Calculated properties

Task: estimate the r²SCAN result for the Ti4Cr2Ge5 (0 1 0) surface in Ibam, orthorhombic.
Answer: E_vac − E_F 4.44 eV